First-principles data

- c-Ge (Fd-3m) at a substitutional S doping level of 6.8×10²⁰ cm⁻³ (atomic fraction 1.56%), periodic dopants in the neutral charge state, undoped r2SCAN lattice vectors, spin-orbit effects omitted, bottom of the conduction band taken at L: TASK on r2SCAN geometries (remark: not checked against measurements; the band edge that is followed isn't the host's outermost in this method) calculated band gap of the pristine host 0.785 eV
- anatase TiO2 (I41/amd) with Sb on 3.12% of the Ti sites (9.1×10²⁰ cm⁻³), periodic array of neutral dopants, at the undoped r2SCAN lattice, no spin-orbit coupling: r²SCAN (remark: not checked against measurements) calculated band gap of the pristine host 2.548 eV
- Zn₂SnO₄ (P₄₁₂₂) doped to 3.1×10²¹ cm⁻³ with H on the O sublattice (6.25% of sites), dopants neutral and periodically repeated, neighbours 3 Zn and 1 Sn, cell held at the undoped r2SCAN lattice, Wyckoff site symmetry 1, SOC off: HSE06 on r2SCAN geometries (remark: not checked against measurements) calculated band gap of the pristine host 3.228 eV
- wurtzite CdSe (P6₃mc) containing 1.1×10²¹ cm⁻³ of Cl on the Se site (6.25% substitution), periodic impurity array (q = 0), undoped r2SCAN+rVV10 latt. params., w/o SOC: LAK on r2SCAN geometries (remark: not checked against measurements) calculated band gap of the pristine host 1.469 eV